With the study of a defect in DD-RSH-CAM (with r2SCAN's lattice and size correction), we obtain for interstitial fluorine ($\mathrm{F_{i}}$) in AgCuGa$_2$O$_4$ in P-6m2 a DD-RSH-CAM donor transition level below the conduction band minimum of 0.10 eV and a DD-RSH-CAM depth of the defect's deepest level from the nearer band edge of 0.10 eV.
Calculations on interstitial hydrogen ($\mathrm{H_{i}}$) in B4 zinc(II) oxide with a hydrogen-like model (on r2SCAN's band mass) (remark: a hydrogen-like estimate) yield a DD-RSH-CAM donor transition level below the conduction band minimum of 0.03 eV and a DD-RSH-CAM depth of the defect's deepest level from the nearer band edge of 0.03 eV.